compound; symmetry; case; method; result
BaMgGa3; I-4m2; -; DFT (r2SCAN); volume per atom 23.7 Å3/atom
orthorhombic TaW3; No. 71; -; mBEEF; enthalpy of formation -0.10 eV atom⁻¹
tetragonal Y2TeSe3; No. 115; -; DFT (LDA); enthalpy of formation -1.56 eV atom⁻¹
monoclinic Sr2SnI6; No. 12; (001) biaxial strain, ε∥ = +3%, ε⊥ = 0; HSE06+D3(BJ); calculated energy band gap 2.94 eV